{"formula": "RhRb3Cl5F", "sg": "Cm, No. 8", "xc": "HSE06", "calculated E_gap [eV]": 3.64}